Calculated properties

CaY$_{5}$As$_{6}$ (space group C2/m) / r²SCAN+rVV10 / reflectivity (450 nm): 28 % / reflectivity (550 nm): 30 % / reflectivity (633 nm): 32 % / reflectivity (650 nm): 33 %